HSE06 with spin-orbit coupling run on cubic magnesium silicide finished: E_inv (HSE06, negative for inverted bands) = 2.51 eV, HSE06+SOC band gap = 0.55 eV, topological energy gap from the HSE06 hybrid functional = 0.00 eV
HSE06 with spin-orbit coupling run on Au2S in Pn-3m finished: E_inv (HSE06, negative for inverted bands) = 2.47 eV, HSE06+SOC band gap = 2.47 eV, topological energy gap from the HSE06 hybrid functional = 0.00 eV
HSE06 with spin-orbit coupling run on monoclinic AgTe in No. 12 finished: E_inv (HSE06, negative for inverted bands) = 0.59 eV, HSE06+SOC band gap = 0.00 eV, topological energy gap from the HSE06 hybrid functional = 0.00 eV
HSE06 with spin-orbit coupling run on trigonal CsAu3Se2 in No. 164 finished: E_inv (HSE06, negative for inverted bands) = 2.50 eV, HSE06+SOC band gap = 2.46 eV, topological energy gap from the HSE06 hybrid functional = 0.00 eV
HSE06 with spin-orbit coupling run on CsCl-type calcium oxide finished: E_inv (HSE06, negative for inverted bands) = 4.81 eV, HSE06+SOC band gap = 4.48 eV, topological energy gap from the HSE06 hybrid functional = 0.00 eV
HSE06 with spin-orbit coupling run on monoclinic Sn3S2Br2 in No. 12 finished: E_inv (HSE06, negative for inverted bands) = 1.86 eV, HSE06+SOC band gap = 1.34 eV, topological energy gap from the HSE06 hybrid functional = 0.00 eV
HSE06 with spin-orbit coupling run on orthorhombic CsAuO2 in No. 63 finished: E_inv (HSE06, negative for inverted bands) = 3.80 eV, HSE06+SOC band gap = 3.35 eV, topological energy gap from the HSE06 hybrid functional = 0.00 eV
HSE06 with spin-orbit coupling run on Sb8S3 in R-3m finished: E_inv (HSE06, negative for inverted bands) = -0.74 eV, HSE06+SOC band gap = 0.00 eV, topological energy gap from the HSE06 hybrid functional = 0.00 eV
HSE06 with spin-orbit coupling run on monoclinic LiBi3S5 in No. 12 finished: E_inv (HSE06, negative for inverted bands) = 1.04 eV, HSE06+SOC band gap = 0.97 eV, topological energy gap from the HSE06 hybrid functional = 0.00 eV
HSE06 with spin-orbit coupling run on monoclinic BiScS2 in No. 15 finished: E_inv (HSE06, negative for inverted bands) = -0.74 eV, HSE06+SOC band gap = 0.00 eV, topological energy gap from the HSE06 hybrid functional = 0.00 eV
HSE06 with spin-orbit coupling run on Bi2Te3 in R-3m finished: E_inv (HSE06, negative for inverted bands) = -0.73 eV, HSE06+SOC band gap = 0.18 eV, topological energy gap from the HSE06 hybrid functional = 0.18 eV
HSE06 with spin-orbit coupling run on half-Heusler ZrPtSn finished: E_inv (HSE06, negative for inverted bands) = 2.29 eV, HSE06+SOC band gap = 1.18 eV
HSE06 with spin-orbit coupling run on half-Heusler ScPtSb finished: E_inv (HSE06, negative for inverted bands) = 1.12 eV, HSE06+SOC band gap = 0.78 eV